Computed values

[r2SCAN on r2SCAN+rVV10 geometries] H dopant on the N sublattice at the (112̄0)-plane 180° domain wall in wurtzite AlN, armchair polarity-inversion boundary, defect charge +2, one per 107 Å² of interface, migration without kinks or bulging (remark: not checked against measurements): barrier for the same area of wall without the defect = 2.048 eV
[transition-state theory on optB88-vdW//r2SCAN+rVV10] bare TiSi₂ (C54) (001), reaction [C6H6N]* + Ru(tmm)(CO)3 → [C6H6N]Ru(tmm)(CO)2* + CO (Ru(tmm)(CO)3 = tricarbonyl(trimethylenemethane)ruthenium) at a full inhibitor layer of aniline (bound by aniline → C6H6N* + H*; 4.5 per nm²), 1.57 nm² supercell, gas pressure 10 Pa (remark: not checked against measurements; from a constrained structure, not a true saddle; the slab has a lower form; with estimated vibrations): log10 of the rate constant of the reaction from the adsorbed state in s⁻¹ (250 °C) = -50.0